crystal; system; method; remark; result
pristine palladium (111) substrate; C atom (bonded to H and 2 C, and to Pd of the surface) of intact adsorbed Ru(EtCp)2, areal coverage of 0.95 per square nanometer; r²SCAN+rVV10; partly dissociated, with a bond stretched by over 18%; "C–H bond length 1.09 Å; C-C bond length (min) 1.47 Å; C-C bond length (max) 1.48 Å; C–Pd(surf) bond length 2.07 Å; Δz above the uppermost heavy atom of the adsorbate-free surface 2.1 Å"
bare Cu(111); "C atom (bonded to 3 H and N; one of 3 alike) of intact adsorbed AlH3(NMe3), coverage 1.14 per nm²"; r²SCAN+rVV10; at best metastable, as a reacted form is lower; "C–H bond length 1.09 Å; C–N bond length 1.48 Å; Δz above the uppermost heavy atom of the adsorbate-free surface 4.4 Å"